| Formula | Space group | measured | Theory | Remark | Result |
|---|---|---|---|---|---|
| AlIn$_3$P$_2$As$_2$ | No. 6 | - | PBEsol | - | density 4.782 g/cc; mean nearest-neighbour distance 2.487 angstrom; lattice constant a 5.859 angstrom; unit cell dimension b 4.148 angstrom; unit cell dimension c 8.331 angstrom; cell angle beta (conventional cell) 90.10 deg |
| potassium magnesium nickel fluoride (K$_4$MgNi$_3$F$_{12}$) | No. 229 | - | r²SCAN | not the ground state | density 3.804 g/cc; mean nearest-neighbour distance 2.158 angstrom; lattice constant a 7.992 angstrom; average nearest-neighbor distance around Ni (CN = 6) 2.003 angstrom; average nearest-neighbor distance around Mg (CN = 6) 1.983 angstrom |
| indium aluminum gallium oxide (In$_4$AlGa$_3$O$_{12}$) | No. 146 | - | PBE | - | density 6.551 g/cc; mean nearest-neighbour distance 1.986 angstrom; lattice constant a 5.291 angstrom; unit cell dimension c 27.83 angstrom; average nearest-neighbor distance around Al (CN = 6) 1.977 angstrom; average nearest-neighbor distance around Ga (CN = 6) 2.048 angstrom |
| Ba$_4$SeS$_3$ | No. 221 | - | PBE | - | density 4.405 g/cc; mean nearest-neighbour distance 3.244 angstrom; lattice constant a 6.488 angstrom; average nearest-neighbor distance around S (CN = 6) 3.244 angstrom; average nearest-neighbor distance around Se (CN = 6) 3.244 angstrom |
| NaLiCuW2O8 | P1 | - | PBE | - | density 6.256 g/cc; mean nearest-neighbour distance 1.899 angstrom; lattice constant a 5.222 angstrom; unit cell dimension b 5.583 angstrom; unit cell dimension c 6.119 angstrom; average nearest-neighbor distance around Li (CN = 5) 2.114 angstrom |
| ZnCd3Te4 | P-43m | - | PBEsol | - | density 5.876 g/cc; mean nearest-neighbour distance 2.701 angstrom; lattice constant a 6.366 angstrom; average nearest-neighbor distance around Cd (CN = 4) 2.796 angstrom; average nearest-neighbor distance around Zn (CN = 4) 2.645 angstrom |
| Ga$_2$Al$_2$Sb$_3$P | No. 156 | - | PBEsol | - | density 4.607 g/cc; mean nearest-neighbour distance 2.540 angstrom; lattice constant a 4.204 angstrom; unit cell dimension c 13.89 angstrom; average nearest-neighbor distance around P (CN = 4) 2.475 angstrom; average nearest-neighbor distance around Sb (CN = 4) 2.624 angstrom |
| Sc4AlGaN6 | Cm | - | PBEsol | - | density 4.055 g/cc; mean nearest-neighbour distance 1.984 angstrom; lattice constant a 6.163 angstrom; unit cell dimension b 10.69 angstrom; unit cell dimension c 4.482 angstrom; cell angle beta (conventional cell) 90.05 deg |
| PbGe3Se4 | I4/mmm | - | rev-vdW-DF2 | - | density 6.360 g/cc; mean nearest-neighbour distance 2.831 angstrom; lattice constant a 5.800 angstrom; unit cell dimension c 11.50 angstrom; average nearest-neighbor distance around Pb (CN = 6) 2.934 angstrom; average nearest-neighbor distance around Ge (CN = 6) 2.879 angstrom |
| La$_2$BC$_3$ | No. 38 | - | r²SCAN | - | density 4.993 g/cc; mean nearest-neighbour distance 1.778 angstrom; lattice constant a 5.640 angstrom; unit cell dimension b 5.671 angstrom; unit cell dimension c 6.751 angstrom; average nearest-neighbor distance for carbon atoms 1.317 angstrom |
| potassium copper bismuth oxide (KCuBi$_2$O$_6$) | No. 155 | - | PBE | - | density 7.101 g/cc; mean nearest-neighbour distance 2.100 angstrom; lattice constant a 5.772 angstrom; unit cell dimension c 14.99 angstrom; average nearest-neighbor distance around Cu (CN = 3) 1.985 angstrom; average nearest-neighbor distance around K (CN = 3) 2.480 angstrom |
| Ta$_4$Nb$_2$C$_2$N | No. 1 | - | PBEsol | - | density 12.98 g/cc; mean nearest-neighbour distance 2.155 angstrom; lattice constant a 4.913 angstrom; unit cell dimension b 5.334 angstrom; unit cell dimension c 5.337 angstrom; average nearest-neighbor distance around N (CN = 6) 2.153 angstrom |
| GeSnO$_4$ | No. 47 | - | PBEsol | - | density 6.487 g/cc; mean nearest-neighbour distance 1.953 angstrom; lattice constant a 3.060 angstrom; unit cell dimension b 6.513 angstrom; unit cell dimension c 6.559 angstrom; average nearest-neighbor distance around Sn (CN = 6) 2.026 angstrom |
| gallium aluminum phosphide (GaAl$_5$P$_6$) | No. 25 | - | PBE | - | density 2.590 g/cc; mean nearest-neighbour distance 2.383 angstrom; lattice constant a 3.895 angstrom; unit cell dimension b 11.69 angstrom; unit cell dimension c 5.501 angstrom; average nearest-neighbor distance around P (CN = 4) 2.384 angstrom |
| Sr$_4$SeS$_3$ | No. 221 | - | PBE | - | density 3.799 g/cc; mean nearest-neighbour distance 3.062 angstrom; lattice constant a 6.125 angstrom; average nearest-neighbor distance around S (CN = 6) 3.062 angstrom; average nearest-neighbor distance around Se (CN = 6) 3.062 angstrom |
| Y$_4$P$_3$N | No. 221 | - | PBE | - | density 4.585 g/cc; mean nearest-neighbour distance 2.756 angstrom; lattice constant a 5.513 angstrom; average nearest-neighbor distance around N (CN = 6) 2.756 angstrom; average nearest-neighbor distance around P (CN = 6) 2.756 angstrom |
| GaB2Al3N6 | P31m | - | PBEsol | - | density 3.972 g/cc; mean nearest-neighbour distance 1.705 angstrom; lattice constant a 5.094 angstrom; unit cell dimension c 4.769 angstrom; average nearest-neighbor distance around Ga (CN = 4) 2.010 angstrom; average nearest-neighbor distance around B (CN = 4) 1.642 angstrom |
| Cs$_3$Rb$_3$Cl$_3$IBr$_2$ | No. 35 | - | PBEsol | - | density 4.139 g/cc; mean nearest-neighbour distance 3.473 angstrom; lattice constant a 5.816 angstrom; unit cell dimension b 17.47 angstrom; unit cell dimension c 8.279 angstrom; average nearest-neighbor distance around Br (CN = 14) 3.836 angstrom |
| Cu$_2$ZnSnSeS$_3$ | No. 1 | - | PBEsol | - | density 4.984 g/cc; mean nearest-neighbour distance 2.319 angstrom; lattice constant a 5.448 angstrom; unit cell dimension b 5.453 angstrom; unit cell dimension c 6.674 angstrom; average nearest-neighbor distance around S (CN = 4) 2.334 angstrom |
| CaCdBi4O12 | Pm | - | r²SCAN | - | density 7.639 g/cc; mean nearest-neighbour distance 2.116 angstrom; lattice constant a 5.556 angstrom; unit cell dimension b 8.004 angstrom; unit cell dimension c 5.770 angstrom; cell angle beta (conventional cell) 90.33 deg |
| zinc-blende GaAs | F-43m | density 5.32 g/cm³ (cubic, 298 K) | PBE | doubtful | density 5.057 g/cc |
| intermetallic MgCd$_2$Ag$_3$ | No. 164 | - | PBE | - | density 8.304 g/cc; mean nearest-neighbour distance 2.896 angstrom; lattice constant a 4.753 angstrom; unit cell dimension c 5.854 angstrom; average nearest-neighbor distance around Mg (CN = 8) 2.905 angstrom; average nearest-neighbor distance around Cd (CN = 8) 2.922 angstrom |
| sodium lithium fluoride (NaLi$_3$F$_4$) | No. 221 | - | PBEsol | - | density 2.641 g/cc; mean nearest-neighbour distance 2.112 angstrom; lattice constant a 4.223 angstrom; average nearest-neighbor distance around Li (CN = 6) 2.112 angstrom; average nearest-neighbor distance around Na (CN = 6) 2.112 angstrom |
| Sn$_3$SiC$_4$ | No. 156 | - | PBEsol | - | density 6.235 g/cc; mean nearest-neighbour distance 1.989 angstrom; lattice constant a 3.067 angstrom; unit cell dimension c 14.13 angstrom; average nearest-neighbor distance around C (CN = 4) 1.894 angstrom |